With LAK ΔSCF on r2SCAN geometries, we obtain for a Ga atom (neighbours O at 1.83, 1.84, 1.85 and 1.87 Å; nearest metal Ga at 3.18 Å) in low-density amorphous structure of InGaZnO4 at 4.75 grams per cubic centimetre (quenched structure 5, no defects) (remark: not checked against measurements; a learned potential made the glass) a core-level Ga 2p binding-energy shift (relative to its element's mean in the defect-free film) of -0.04 eV.